When tetragonal RbCs4F3Br2 (space group No. 123) is calculated with DFT-PBEsol, the ΔH_f is -2.45 eV atom⁻¹. When monoclinic MgCd4ZnTe6 (space group No. 8) ((001)-plane biaxial strain: -0.5%) is calculated with DFT (r2SCAN), the lattice parameter a is 15.08 Å, the cell length b is 4.553 Å, the cell parameter along the c axis is 13.01 Å, the ρ is 5.362 g/cm^3, the mean distance to the closest neighbouring atom is 2.763 Å and the minimum first-shell distance around Zn is 2.652 Å. We ran DFT (LDA) on trigonal B2NP (space group No. 156) and found that its calculated smallest direct gap is 1.238 eV. When A15 Cr3Ge ((001)-plane biaxial strain: -2%) is calculated with DFT-PBE, the calculated band gap E_g is 0.00 eV. As measured, unstrained Cr3Ge (A15, Pm-3n) has a band gap of 0 eV (a metal, no gap).